First-principles data

Ta3Nb7 (space group C2/m); DFT (PBEsol); DOS near E_F (about ±0.2 eV) 1.407 states/eV per atom
ScZrBi (space group I4/mmm), -3% biaxial strain in the (110) plane; DFT (PBEsol); DOS near E_F (about ±0.2 eV) 0.973 states/eV per atom; E_strained − E_unstrained 26.58 meV per atom; ⟨σ_∥⟩ (tension positive) -6.386 GPa
Zr5Ni2Rh (space group P-4m2); DFT (PBEsol); DOS near E_F (about ±0.2 eV) 0.912 states/eV per atom
SrYMg4Pt2 (space group Amm2); WC; DOS near E_F (about ±0.2 eV) 0.587 states/eV per atom
Pd3Al2Sn3 (space group R-3m); DFT (PBEsol); DOS near E_F (about ±0.2 eV) 0.370 states/eV per atom
CaNiSi2 (space group Cmcm); DFT (PBEsol); DOS near E_F (about ±0.2 eV) 0.408 states/eV per atom; Hill shear modulus 56.51 GPa; E_Hill 143.3 GPa; ν (Hill average) 0.268; longitudinal wave velocity of the polycrystalline aggregate 6.738 km/s; aggregate shear-wave velocity V_S 3.793 km/s
TiNbPd4 (space group C2/m), in the TiVPd4 lattice; DFT (r2SCAN); DOS near E_F (about ±0.2 eV) 0.666 states/eV per atom; Hill shear modulus 67.66 GPa; E_Hill 185.7 GPa; ν (Hill average) 0.372; longitudinal wave velocity of the polycrystalline aggregate 5.560 km/s; aggregate shear-wave velocity V_S 2.509 km/s
PdNiCuSn (space group Pmmm); DFT (PBEsol); DOS near E_F (about ±0.2 eV) 0.431 states/eV per atom; mean Fermi velocity ⟨v_F⟩ 5.886 10⁵ m/s